AgCu5F12 (P-1) | r2SCAN and HSE06 | vibrational frequency with the highest IR intensity 488 1/cm | IR intensity of the most intense mode 1323 km/mol | total IR intensity 3948 km/mol | highest infrared-active longitudinal optical mode frequency 613 1/cm
Lu2O6W (#19) | r²SCAN | vibrational frequency with the highest IR intensity 440 1/cm | IR intensity of the most intense mode 967 km/mol | total IR intensity 9348 km/mol | highest infrared-active longitudinal optical mode frequency 853 1/cm
CuGeNO (#26) | r²SCAN | vibrational frequency with the highest IR intensity 740 1/cm | IR intensity of the most intense mode 662 km/mol | total IR intensity 2409 km/mol | highest infrared-active longitudinal optical mode frequency 951 1/cm
CuLaSe3Sr (#63) | r2SCAN+rVV10 and r2SCAN | vibrational frequency with the highest IR intensity 147 1/cm | IR intensity of the most intense mode 426 km/mol | total IR intensity 1247 km/mol | highest infrared-active longitudinal optical mode frequency 214 1/cm
BLi3N2 (#14) | r²SCAN | vibrational frequency with the highest IR intensity 1744 1/cm | IR intensity of the most intense mode 1103 km/mol | total IR intensity 3989 km/mol | highest infrared-active longitudinal optical mode frequency 1823 1/cm
Cl5Cs2ORh (#63) | r2SCAN+rVV10 and HSE06 | vibrational frequency with the highest IR intensity 312 1/cm | IR intensity of the most intense mode 237 km/mol | total IR intensity 843 km/mol | highest infrared-active longitudinal optical mode frequency 782 1/cm
Ba2HfOS3 (#71) | r²SCAN | vibrational frequency with the highest IR intensity 356 1/cm | IR intensity of the most intense mode 1702 km/mol | total IR intensity 5868 km/mol | highest infrared-active longitudinal optical mode frequency 524 1/cm
O9P2Te2 (#9) | r²SCAN | vibrational frequency with the highest IR intensity 960 1/cm | IR intensity of the most intense mode 1674 km/mol | total IR intensity 15499 km/mol | highest infrared-active longitudinal optical mode frequency 1138 1/cm
NaB(OH)4 (P21/c) | r2SCAN+rVV10 and r2SCAN | vibrational frequency with the highest IR intensity 3284 1/cm | IR intensity of the most intense mode 1490 km/mol | total IR intensity 7208 km/mol | highest infrared-active longitudinal optical mode frequency 3784 1/cm
O2Ti-II | r²SCAN | vibrational frequency with the highest IR intensity 201 1/cm | IR intensity of the most intense mode 1576 km/mol | total IR intensity 6824 km/mol | highest infrared-active longitudinal optical mode frequency 850 1/cm
Ca2MgS3 (#71) | r²SCAN | vibrational frequency with the highest IR intensity 216 1/cm | IR intensity of the most intense mode 605 km/mol | total IR intensity 2969 km/mol | highest infrared-active longitudinal optical mode frequency 375 1/cm
NiO6PdPt2 (#65) | r2SCAN+U and HSE06 | vibrational frequency with the highest IR intensity 629 1/cm | IR intensity of the most intense mode 1485 km/mol | total IR intensity 3741 km/mol | highest infrared-active longitudinal optical mode frequency 750 1/cm
AgBiIn4S8 (#160) | r²SCAN | vibrational frequency with the highest IR intensity 200 1/cm | IR intensity of the most intense mode 2567 km/mol | total IR intensity 6159 km/mol | highest infrared-active longitudinal optical mode frequency 342 1/cm
Ba2MoO6Sr (#87) | r²SCAN | vibrational frequency with the highest IR intensity 530 1/cm | IR intensity of the most intense mode 3547 km/mol | total IR intensity 11571 km/mol | highest infrared-active longitudinal optical mode frequency 702 1/cm
perovskite O3ScV | r2SCAN+U and HSE06 | vibrational frequency with the highest IR intensity 416 1/cm | IR intensity of the most intense mode 839 km/mol | total IR intensity 5471 km/mol | highest infrared-active longitudinal optical mode frequency 780 1/cm
KNdS2 (R-3m) | r2SCAN+rVV10 and r2SCAN | vibrational frequency with the highest IR intensity 176 1/cm | IR intensity of the most intense mode 1211 km/mol | total IR intensity 1529 km/mol | highest infrared-active longitudinal optical mode frequency 296 1/cm
Br3CsTi (#12) | r2SCAN+U+rVV10 and HSE06 | vibrational frequency with the highest IR intensity 199 1/cm | IR intensity of the most intense mode 136 km/mol | total IR intensity 391 km/mol | highest infrared-active longitudinal optical mode frequency 257 1/cm
6H-F3MgRb | r²SCAN | vibrational frequency with the highest IR intensity 443 1/cm | IR intensity of the most intense mode 372 km/mol | total IR intensity 1094 km/mol | highest infrared-active longitudinal optical mode frequency 535 1/cm
InPS3Se (#1) | r2SCAN+rVV10 and r2SCAN | vibrational frequency with the highest IR intensity 528 1/cm | IR intensity of the most intense mode 436 km/mol | total IR intensity 1946 km/mol | highest infrared-active longitudinal optical mode frequency 569 1/cm
ZnCr2O4 (Fd-3m) | r2SCAN+U and HSE06 | vibrational frequency with the highest IR intensity 489 1/cm | IR intensity of the most intense mode 3195 km/mol | total IR intensity 4425 km/mol | highest infrared-active longitudinal optical mode frequency 716 1/cm
BaMg2O3 (#71) | r²SCAN | vibrational frequency with the highest IR intensity 447 1/cm | IR intensity of the most intense mode 877 km/mol | total IR intensity 3659 km/mol | highest infrared-active longitudinal optical mode frequency 629 1/cm
Cl2MgO8 (#14) | r²SCAN | vibrational frequency with the highest IR intensity 1053 1/cm | IR intensity of the most intense mode 1336 km/mol | total IR intensity 5478 km/mol | highest infrared-active longitudinal optical mode frequency 1291 1/cm
Ba2N15Rb (#13) | r²SCAN | vibrational frequency with the highest IR intensity 2156 1/cm | IR intensity of the most intense mode 3463 km/mol | total IR intensity 11735 km/mol | highest infrared-active longitudinal optical mode frequency 2208 1/cm
perovskite CoF3Rb | r2SCAN+U and HSE06 | vibrational frequency with the highest IR intensity 391 1/cm | IR intensity of the most intense mode 515 km/mol | total IR intensity 1042 km/mol | highest infrared-active longitudinal optical mode frequency 477 1/cm